{"compound": "CuHg₂GaS₄", "space_group": "I4̄, no. 82", "system": "Cu-on-Ga antisite defect", "method": "HSE06", "(−1/−2) CTL above the VBM [eV]": 0.82, "(−1/−2) CTL below the CBM [eV]": 0.16}